First-principles data

amorphous InGaZnO4 of low density (4.75 g/cm³), O atom (bonded to 1 Ga and 3 Zn; 3.88 Å from the defect) at an O vacancy (charge +2; the missing O was bonded to 1 In, 1 Ga and 1 Zn; nearest metals Zn at 1.9 Å, In at 2.2 Å, Ga at 2.5 Å, Ga at 3.2 Å and Ga at 3.3 Å)
functional: HSE06 on r2SCAN geometries
remark: such values missed their lab check; a learned potential made the glass
¹⁷O C_Q: 2.30 MHz

Si-terminated (112) slab of tetragonal WSi2 with Ge substituted at one Si site 4.4 Å below the surface
functional: BEEF-vdW on rescaled rev-vdW-DF2 geometries
remark: the same calculation in rev-vdW-DF2 missed its lab check on pure metals
energy to replace one silicon atom with germanium using the elemental solids as reservoirs: 0.76 eV

amorphous SiOCN (hydrogen content 11 at.%, cell composition Si40O40N18C10H14), one NO molecule, most stable location in one simulation box, center-to-nearest-atom distance in undisturbed glass: 3.13 Å, shortest contact: N···H 2.80 Å
functional: rev-vdW-DF2 on r2SCAN+rVV10 geometries
remark: not checked against measurements; the glass is a bond-switching model; the search can miss sites where the gas takes an electron or reacts
binding energy of the dissolved species in the host (free gas as zero, negative if bound): -0.38 eV

sphalerite-type CdTe, Sn atom occupying a Te lattice site (Sn_Te)
functional: HSE06 hybrid DFT
remark: spin-orbit coupling matters here, and is left out; a charge may not be stable
transition level (4+/2+) above Ev: 0.11 eV
transition level (4+/2+) below Ec: 1.47 eV
double acceptor level (1-/2-) above Ev: 1.48 eV
double acceptor level (1-/2-) below Ec: 0.09 eV